Computed values

formula, system, method, remark, result
reaction Rh(C2H4)2(acac)* → Rh(CH3C(O)CHC(CH2)O)(C2H4)2* + H* on Rh(111) precovered with 5.7 NH per nm², "1.57 nm² cell, acac: acetylacetonate", harmonic transition-state theory on RPBE//rev-vdW-DF2, "the barrier may be far too high, as the path may not begin at the reactant's lowest pose; may be too fast, as any rise to the separated fragments isn't counted; the reactant is unbound in this method, so this means little", log10 of the rate constant of the forward reaction in s⁻¹ at 200 °C -18.6; log10 of the rate constant of the forward reaction in s⁻¹ at 300 °C -13.5; log10 of the rate constant of the forward reaction in s⁻¹ at 400 °C -9.9
reaction SiI3OC(CH3)(CHC(CH3)(O))* → SiI2OC(CH3)(CHC(CH3)(O))* + I* on Ni/Si-terminated NiSi(010) (axes b < a < c), -, harmonic transition-state theory on rev-vdW-DF2, "this method missed its lab check on barriers; a lower, chelated state may have been missed; the barrier may be too low, as DFT didn't follow the whole path; it probably has a faster way to split", log10 of the rate constant of the forward reaction in s⁻¹ at 200 °C 10.1; log10 of the rate constant of the forward reaction in s⁻¹ at 300 °C 10.6; log10 of the rate constant of the forward reaction in s⁻¹ at 400 °C 11.0
reaction CH3OH* → CH2OH* + H* on Ru(10-15) precovered with 1.2 DMBD per nm², "1.69 nm² cell, dmbd: 2,3-dimethylbutadiene", harmonic transition-state theory on r2SCAN+rVV10//rev-vdW-DF2, the same calculation in rev-vdW-DF2 missed its lab check on clean surfaces' barriers, "log10 of the rate constant of the forward reaction in s⁻¹ at 200 °C 9.8; log10 of the rate constant of the forward reaction in s⁻¹ at 300 °C 10.2; log10 of the rate constant of the forward reaction in s⁻¹ at 400 °C 10.4; log10 of the site-normalized backward rate constant in s⁻¹ at unit coverages, 300 °C 4.4"
reaction hfac* → CF3CCHC(CF3)O* + O* on Al/Cu-terminated θ-CuAl2(101), hfac: hexafluoroacetylacetonate, harmonic transition-state theory on rev-vdW-DF2, this method missed its lab check on barriers; the surface itself rearranges; further bonds break past the saddle, log10 of the rate constant of the forward reaction in s⁻¹ at 200 °C 9.0; log10 of the rate constant of the forward reaction in s⁻¹ at 300 °C 9.7; log10 of the rate constant of the forward reaction in s⁻¹ at 400 °C 10.2
CH3CH2I* dissociation to CH3CHI* + H* on O/Mo(110) with 10.7 O atoms/nm², A = 1.12 nm², harmonic transition-state theory on r2SCAN+rVV10//rev-vdW-DF2, "the same calculation in rev-vdW-DF2 missed its lab check on clean surfaces' barriers; the layer has a lower arrangement that the search missed; the layer rearranges into a higher form than its reference, and a lower one may exist; further bonds break past the saddle", log10 of the rate constant of the forward reaction in s⁻¹ at 200 °C 1.2; log10 of the rate constant of the forward reaction in s⁻¹ at 300 °C 3.1; log10 of the rate constant of the forward reaction in s⁻¹ at 400 °C 4.5
reaction Co(tmeda)Cl2* → Co(CH3N(CH2)CH2CH2N(CH3)CH3)Cl2* + H* on Si-terminated CoSi2(111) precovered with 2.7 N(CH3)2 per nm², "1.49 nm² cell, tmeda: tetramethylethylenediamine", harmonic transition-state theory on optB88-vdW//rev-vdW-DF2, "the same calculation in rev-vdW-DF2 missed its lab check on clean surfaces' barriers; a bond is so stretched that an adsorbate may be little more than its pieces; includes a transfer of charge that depends on the cell, and is probably overstated; may be too fast, as any rise to the separated fragments isn't counted; further bonds break past the saddle", log10 of the rate constant of the forward reaction in s⁻¹ at 200 °C -7.7; log10 of the rate constant of the forward reaction in s⁻¹ at 300 °C -4.2; log10 of the rate constant of the forward reaction in s⁻¹ at 400 °C -1.7
the reaction Ir(EtCp)(cod)* → Ir(EtCp)* + cod* on Ir(111) precovered with 0.6 (EtCp) per nm², "1.61 nm² cell, cod: 1,5-cyclooctadiene", harmonic transition-state theory on rev-vdW-DF2, "this method missed its lab check on clean surfaces' barriers; a lower path, on which other bonds change too, may exist; DFT didn't follow the whole path; may be too fast, as any rise to the separated fragments isn't counted", "log10 of the rate constant of the forward reaction in s⁻¹ at 200 °C -6.1; log10 of the rate constant of the forward reaction in s⁻¹ at 300 °C -2.6; log10 of the rate constant of the forward reaction in s⁻¹ at 400 °C -0.2; common logarithm of the reaction probability per surface collision from the gas phase at 300 °C, layer blocking not included -9.7"
surface step Zr(C2H5)I3* → ZrI3* + C2H5* on Al-terminated ZrAl3(110) with the D0₂₃ structure, -, harmonic transition-state theory on r2SCAN+rVV10//rev-vdW-DF2, the same calculation in rev-vdW-DF2 missed its lab check on barriers, "log10 of the rate constant of the forward reaction in s⁻¹ at 200 °C 5.6; log10 of the rate constant of the forward reaction in s⁻¹ at 300 °C 6.9; log10 of the rate constant of the forward reaction in s⁻¹ at 400 °C 7.9; log10 of the site-normalized backward rate constant in s⁻¹ at unit coverages, 300 °C 8.3"
TaI5* → TaI4* + I* over Si-terminated TaSi2(10-12) in the presence of 6.5 CH3 per nm², A = 1.53 nm², harmonic transition-state theory on optB88-vdW//rev-vdW-DF2, "the same calculation in rev-vdW-DF2 missed its lab check on clean surfaces' barriers; the surface itself rearranges; an adsorbed state may be short-lived; may be too fast, as any rise to the separated fragments isn't counted", log10 of the rate constant of the forward reaction in s⁻¹ at 200 °C 9.5; log10 of the rate constant of the forward reaction in s⁻¹ at 300 °C 10.0; log10 of the rate constant of the forward reaction in s⁻¹ at 400 °C 10.4
Al(CH3CH(CH2)CH3)(Cp)* → Al(Cp)* + CH3CH(CH2)CH3* on Al/Ru-terminated RuAl(110), -, harmonic transition-state theory on rev-vdW-DF2, "this method missed its lab check on barriers; an adsorbate's ring lies on the surface, and has nearly left its metal; the barrier may be far too high, as the top wasn't joined to the reactant; no saddle, as the path falls straight to the products", "log10 of the rate constant of the forward reaction in s⁻¹ at 200 °C 5.8; log10 of the rate constant of the forward reaction in s⁻¹ at 300 °C 7.0; log10 of the rate constant of the forward reaction in s⁻¹ at 400 °C 7.9; log10 of the site-normalized backward rate constant in s⁻¹ at unit coverages, 300 °C 7.6"
the reaction cyclo[CH(SiI3)CHCHCHCH]* → (Cp)* + SiI3* on Si-terminated hexagonal MoSi2(10-11), -, harmonic transition-state theory on r2SCAN+rVV10//rev-vdW-DF2, the same calculation in rev-vdW-DF2 missed its lab check on barriers, log10 of the rate constant of the forward reaction in s⁻¹ at 200 °C -1.9; log10 of the rate constant of the forward reaction in s⁻¹ at 300 °C 0.9; log10 of the rate constant of the forward reaction in s⁻¹ at 400 °C 2.9; log10 of the reaction probability per incident gas molecule at 300 °C -3.7
reaction ScCp2Cl* → ScCpCl* + (Cp)* on Al/Sc-terminated Al3Sc(111) precovered with 3.4 CH3CH(CH2)CH3 per nm², A = 2.03 nm², harmonic transition-state theory on rev-vdW-DF2, "this method missed its lab check on clean surfaces' barriers; DFT didn't follow the whole path; may be too fast, as any rise to the separated fragments isn't counted", "log10 of the rate constant of the forward reaction in s⁻¹ at 200 °C -16.3; log10 of the rate constant of the forward reaction in s⁻¹ at 300 °C -11.5; log10 of the rate constant of the forward reaction in s⁻¹ at 400 °C -8.2; common logarithm of the reaction probability per surface collision from the gas phase at 300 °C, layer blocking not included -25.0"
bond-breaking step that turns adsorbed Hf(NH)Cl2 into adsorbed Hf(NH)Cl plus chlorine adatom on Hf/N-terminated HfN(100), -, harmonic transition-state theory on RPBE//rev-vdW-DF2, -, "log10 of the rate constant of the forward reaction in s⁻¹ at 200 °C 7.4; log10 of the rate constant of the forward reaction in s⁻¹ at 300 °C 8.3; log10 of the rate constant of the forward reaction in s⁻¹ at 400 °C 9.0; log10 of the site-normalized backward rate constant in s⁻¹ at unit coverages, 300 °C 6.0"
dissociation of adsorbed cyclo[C(CH3)(NCH3)N(CH3)SiH] into cyclo[C(CH3)(NCH3)N(CH3)Si]* and H* on Co(0001), -, harmonic transition-state theory on r2SCAN+rVV10//rev-vdW-DF2, the same calculation in rev-vdW-DF2 missed its lab check on barriers; no saddle was found on the path, "log10 of the rate constant of the forward reaction in s⁻¹ at 200 °C 13.0; log10 of the rate constant of the forward reaction in s⁻¹ at 300 °C 13.1; log10 of the rate constant of the forward reaction in s⁻¹ at 400 °C 13.1; log10 of the site-normalized backward rate constant in s⁻¹ at unit coverages, 300 °C 10.3"
surface reaction SiBrCl2(a) → SiBrCl(a) + Cl(a) on the Si termination of HfSi(210) (unit cell axes b < c < a), -, harmonic transition-state theory on optB88-vdW//rev-vdW-DF2, the same calculation in rev-vdW-DF2 missed its lab check on barriers, "log10 of the rate constant of the forward reaction in s⁻¹ at 200 °C 11.9; log10 of the rate constant of the forward reaction in s⁻¹ at 300 °C 12.0; log10 of the rate constant of the forward reaction in s⁻¹ at 400 °C 12.1; log10 of the site-normalized backward rate constant in s⁻¹ at unit coverages, 300 °C 8.3"
fragmentation Ta(CO)3(a) → Ta(CO)2(a) + CO(a) on (10-11)-oriented ε-TaN with nitrogen termination, -, harmonic transition-state theory on RPBE//rev-vdW-DF2, -, "log10 of the rate constant of the forward reaction in s⁻¹ at 200 °C 7.7; log10 of the rate constant of the forward reaction in s⁻¹ at 300 °C 8.5; log10 of the rate constant of the forward reaction in s⁻¹ at 400 °C 9.1; log10 of the site-normalized backward rate constant in s⁻¹ at unit coverages, 300 °C 12.6"